glassy In2O3, O atom (bonded to 4 In; 2.72 Å from the defect) at an O vacancy (charge +2; the missing O was bonded to 4 In; nearest metals In at 2.3 Å, In at 2.5 Å, In at 2.5 Å, In at 2.6 Å and In at 3.1 Å) by r²SCAN (remark: not checked against measurements; a learned potential made the glass; without the cell's charged background, about 0.2 eV higher per unit of positive charge; with the core hole its sign may differ) → initial-state contribution to the O 1s binding energy shift from the average over O atoms in the defect-free film 0.47 eV, defect-induced initial-state shift in the O 1s binding energy of the same atom 0.40 eV
amorphous InGaZnO4 (cooled at 270 K/ps), Ga atom (bonded to 4 O; 3.67 Å from the defect) at an O vacancy holding two H (charge +2; as one H on metal and a hydroxyl; the missing O was bonded to 2 In and 2 Zn; nearest metals Zn at 1.7 Å, Zn at 1.9 Å, In at 2.9 Å, In at 3.4 Å and Ga at 3.5 Å) by LAK on r2SCAN geometries (remark: such values missed their lab check; a learned potential made the glass; includes a lasting rearrangement of the glass) → ⁷¹Ga quadrupolar coupling constant C_Q -18.5 MHz
surface dissociation step AlHCl2* + * → AlHCl* + Cl* on Al/Co-terminated CoAl(110) by harmonic transition-state theory on optB88-vdW//rev-vdW-DF2 (remark: the same calculation in rev-vdW-DF2 missed its lab check on barriers) → decadic logarithm of the forward rate coefficient in s⁻¹ at 200 °C 10.8, decadic logarithm of the forward rate coefficient in s⁻¹ at 300 °C 11.0, decadic logarithm of the forward rate coefficient in s⁻¹ at 400 °C 11.2, log10 of the backward rate constant in site⁻¹ s⁻¹ at 300 °C and unit coverages 9.4, log10 of the reactive sticking probability at 300 °C 0.0
amorphous InGaZnO_x (In/Ga/Zn molar ratio 1/4/1), O atom (neighbours Ga at 1.80 Å (which has 4 O), Ga at 1.92 Å (6 O), Ga at 1.93 Å (5 O)), defect-free quenched configuration #2 by r2SCAN ΔSCF (remark: not checked against measurements; a learned potential made the glass) → O 1s core-level binding energy shift relative to the O average in the defect-free film -0.40 eV
the gas-phase dissociative ionization e⁻ + GeCl2I → GeClI + Cl⁺ + 2 e⁻ by r2SCAN-D4//ωB97X-D3(BJ) (remark: not checked against measurements) → thermochemical threshold Eth(0 K) 15.30 eV
V_O defect in the interface region of a-HfO2 on a-Al2O3, at a depth of 0.5 Å in amorphous HfO2 from interface 2, with 1 Al and 3 Hf nearest neighbors by HSE06 (remark: one site in one model; not converged with the cell's size; a lower structure may be missing; this method missed its lab check) → U_eff = E(q+1) + E(q−1) − 2E(q) at q = +1 -0.98 eV
gas-phase ligand exchange MoH2Cp2 + BCl3 → MoHCp2Cl + BHCl2 by ωB97X-D3(BJ) → new B–H bond length in the second product 1.19 Å, MBO(B–H) for the new bond in the second product 0.98, B Hirshfeld charge (product 2) 0.16 e
interstitial oxygen near the interface between amorphous HfO2 and the underlying amorphous SiO2, 1.8 Å into the amorphous HfO2 from interface 2, bonded to 4 Hf at charge +2, bonded to 2 Hf + 1 Si at charge -2 by TASK (remark: one site in one model; includes a wider rearrangement of the stack; the defect moves or rebonds away from this site; not converged with the cell's size; its depth differs with its charge; the same calculation in HSE06 missed its lab check) → (0/-2) charge transition level above the a-HfO2 VBM 0.89 eV